DFT results

Within DD-PBE0 on HSE06 geometries, Pd on Ga's site in zinc-blende GaP in F-43m (charge 0, spin 3/2, about Td symmetry, nucleus: P with 1 Pd at 2.36 Å and 3 Ga at 2.36 Å, 2.36 Å from the atom with the most spin, mean of 4 alike) (remark: the ground state is unsure; the isotropic part lacks core polarization) is found to have an isotropic ³¹P hyperfine coupling constant of 75.2 MHz and a ³¹P dipolar HFC A$_{dip}$ (A∥ = A$_{iso}$ + 2A_dip) of 28.5 MHz.
Oxygen substituting for phosphorus adjacent to oxygen substituting for phosphorus in ZB InP (charge +1, spin 1/2, about Cs symmetry, nucleus: P with 4 In at 2.55 to 2.62 Å, 2.62 Å from the atom with the most spin, mean of 2 alike) was studied in hybrid DFT (HSE06) (remark: this charge is never the stable one; the isotropic part lacks core polarization), where its isotropic ³¹P hyperfine coupling constant equals 165 MHz and its ³¹P dipolar HFC A$_{dip}$ (A∥ = A$_{iso}$ + 2A_dip) equals 37.2 MHz.